Compound, Symmetry, Method, Result, measured
orthorhombic Br1 O1 V1, Pmmn, r2SCAN+rVV10 fit to orders, magnon bandwidth by the fit to orders 25 meV; Curie-Weiss temperature by the fit to orders -34 K; mean-field ordering temperature by the fit to orders 79 K, -
monoclinic O2 Te1, P21/m, r2SCAN+D4, density 5.62 g/cm³; energy above competing phases 93 meV/atom, "O2 Te1 (paratellurite, P43212): density 6.018 g/cm³ (X-ray)"